Formula & Symmetry & Case & Theory & Remark & Result \\
\hline
AlH₂(2,4-pentanedionato) on the Al-terminated (100) facet of NiAl & - & acac: acetylacetonate & rev-vdW-DF2 & this method missed its lab check; a bond is so stretched that an adsorbate may be little more than its pieces & adsorption energy (negative values indicate binding) -3.68 eV; formation energy referenced to solid Al and gas-phase CH₄, H₂O and H₂ 0.56 eV \\
alpha-quartz SiO2 & P3221 & C on O's site next to F on O's site, net spin 1 μB at charge +2 and 0 μB at charge +1, in a metastable form at charge +1 & DD-r²SCAN & one charge is never the lowest (negative U); a lower electronic state was found; the pair isn't bound at some charges; such values missed their lab check & lattice relaxation energy in charge state +2, starting from the relaxed structure of charge state +1 2.31 eV; lattice relaxation energy in charge state +1, starting from the relaxed structure of charge state +2 2.58 eV \\